Calculated properties

formula, symmetry, system, theory, remark, result
Hf4NbC2N3, "Cm, #8", "silicon-on-carbon substitution (SiC) (site 1 of 2), 1 of 6 replaced", r2SCAN, doubtful: two programs disagree under PBEsol, substitution energy 4.3 eV
MgGe2I6, "P-1, #2", "neutral magnesium monovacancy (VMg), 36-atom supercell, referenced to the pure elements", rVV10, -, formation energy 4.0 eV
(110) ordered LiBr0.5I0.5 surface, "I-42d, #122", 8.6 Å thick film, r2SCAN, -, surface energy 0.2 J/m2
MgAg2GeSe4, "C2, #5", -, PBE0, -, median energy of the optical transitions 6.517 eV
Zr2Pt4S6AsSe5, "P3m1, #156", pair arrangement: intermediate, r2SCAN, -, density of states within about 0.4 eV of the Fermi level 0.210 states/eV per atom
NiBi2F8, -, "lead-on-bismuth substitution (PbBi) in a sheet, 1 of 6 replaced", HISS, not the ground state, electron affinity 6.8 eV
(100) VIr8Ni2 surface, "C2/m, #12", 13.0 Å thick film, PBEsol, -, density of states within about 0.2 eV of the Fermi level 1.062 states/eV per atom
ScOI, C2/m, "sheet, 2 layers", LDA, doubtful, mean electron effective mass 1.13 m_e